formula	method	remark	0 K thermochemical limit for the reaction [eV]
gas-phase dissociative ionization e⁻ + InEt2 → InEt + C2H5⁺ + 2 e⁻	B2GP-PLYP-D3(BJ)//ωB97X-D3(BJ)	not checked against measurements	8.93
the gas-phase dissociative ionization e⁻ + ZrF(NMe2) → Zr(NMe2)⁺ (rearranged) + F + 2 e⁻	CCSD(T)//ωB97X-D3(BJ)	not checked against measurements; a ground state's spin is unsure	12.42